Simulation summary

Formula	Space group	Case	Theory	ΔE_sub [eV]
MoCu3Se4	P-43m	P substituting for Se, 1 in 16	DFT (r2SCAN)	-0.2